DFT results

amorphous 4:2:3 indium-gallium-zinc oxide, Zn atom (bonded to 4 O; 2.47 Å from the defect) at interstitial H (charge -1; as a hydroxyl; nearest metals Zn at 2.5 Å, Zn at 2.5 Å, In at 2.6 Å, In at 2.9 Å and In at 3.0 Å)
functional: LAK on r2SCAN geometries
remark: such values missed their lab check; a learned potential made the glass; it may ionize in a larger cell; metals trap two of the electrons, and in HSE06 such forms are almost never as stable as charge +1
quadrupole coupling C_Q of ⁶⁷Zn: -15.4 MHz

amorphous Ga-Zn mixed oxide with a molar Ga-to-Zn ratio of 1:1, Zn atom (bonded to 4 O; 2.94 Å from the defect) at interstitial H (charge +1; as a hydroxyl; nearest metals Ga at 2.3 Å, Zn at 2.3 Å, Ga at 2.4 Å, Ga at 2.6 Å and Zn at 2.8 Å)
functional: LAK on r2SCAN geometries
remark: such values missed their lab check; a learned potential made the glass
quadrupole coupling C_Q of ⁶⁷Zn: 27.6 MHz